DFT results

Task: estimate the DFT (r2SCAN) result for Au4Ag4Sn in I4/mmm.
Answer: cell parameter a 9.034 Å and lattice parameter c 3.979 Å

Q: What does WC give for NbTa5W3 in Imm2?
A: The mean density of states in a window of roughly ±0.4 eV centred on E_F is 0.952 states/eV per atom.

Q: What does DFT-LDA give for the ScCuSSe(100) surface in C2/m (12.4-Å-thick slab)?
A: The IP is 4.99 eV.

Task: estimate the DFT (r2SCAN) result for the FePt2(001) surface in I4/mmm (5.7-Å-thick slab).
Answer: mean density of states in a window of roughly ±0.2 eV centred on E_F 0.600 states/eV per atom, spin polarization ratio near the Fermi energy -39.04 %, maximum atom-resolved spin moment 3.430 Bohr magnetons and orbital moment m_orb of the most strongly magnetic element 0.021 Bohr magnetons

Task: estimate the DFT (r2SCAN) result for a (110)-oriented film of Mg2Rh (≈11 Å thick, Mg → Al substitution at the outermost Mg sites).
Answer: mean density of states in a window of roughly ±0.2 eV centred on E_F 0.570 states/eV per atom

Task: estimate the DFT (PBEsol) result for Nb5Al in Cmmm.
Answer: volume 17.2 Å³ per atom

Q: What does DFT (r2SCAN) give for Te substituting for Cl in Cs2MgMnCl6 in I4/mmm (1 in 18)?
A: The maximum atom-resolved spin moment is 4.592 Bohr magnetons.

Task: estimate the r2SCAN+D3(BJ) result for Sn substituting for Sb in BiSbAs2 in R3m (1 in 7).
Answer: energy of substitution -0.27 eV

Task: estimate the DFT (PBEsol) result for the GeSi5(100) surface in Pmn2_1 (7.7-Å-thick slab passivated with hydrogen).
Answer: computed band gap 1.10 eV

Q: What does PET-OMat-S (machine-learned potential) give for the LaSnSe(100) surface in P4/nmm (4.2-Å-thick slab)?
A: The surface formation energy is 0.52 J/m².

Q: What does DFT-LDA give for the Ti2Ge(10-10) surface in P-62m (6.0-Å-thick slab)?
A: The electron work function is 3.76 eV.

Q: What does hybrid DFT (HSE06) give for a neutral native Ga interstitial in La2IrPt3Ga4 in P-4m2 (30-atom supercell, referenced to the pure elements) (remark: doubtful: it includes the strain energy of another functional's geometry)?
A: The formation enthalpy is 1.57 eV.